Calculated properties

CHNH(ads) → HCN(ads) + H(ads) on the Mo(110) surface; RPBE//rev-vdW-DF2; activation barrier from the adsorbed reactant: 1.08 eV
Lu1 Pt2 Si2 (I4/mmm); r2SCAN + spin-orbit coupling (remark: not checked against measurements; the lattice has imaginary phonons at 295 K in one or more functionals); product ρλ of resistivity and mean free path (constant mean free path, along a): 13.5 ×10⁻¹⁶ Ω m²; product ρλ of resistivity and mean free path (constant mean free path, along c): 10.4 ×10⁻¹⁶ Ω m²; product ρλ of resistivity and mean free path (constant mean free path, averaged over directions): 12.3 ×10⁻¹⁶ Ω m²
free pair of neutral beryllium and manganese atoms, lowest state found, impact parameter b = 0, vs. Ecm; scalar-relativistic r2SCAN (remark: not checked against measurements); distance of closest approach (at 1000 eV): 0.2877 Å; distance of closest approach (at 3000 eV): 0.1709 Å
electron-impact cracking of SnCl2(NH2) gas to SnCl2⁺ + NH2 + 2e⁻; r2SCAN-D4//ωB97X-D3(BJ) (remark: not checked against measurements); thermochemical threshold energy at 0 K: 11.13 eV